GGA-PBEsol predicts that a (110)-oriented ordered HgS0.5Se0.5 surface in I-42d (12.7 Å thin film) has a surface formation energy of 0.22 J m-2.
r²SCAN+rVV10 gives a (100)-oriented Zn2Ni5As surface in I4/mmm (7.2 Å thin film) a surface formation energy of 2.06 J m-2.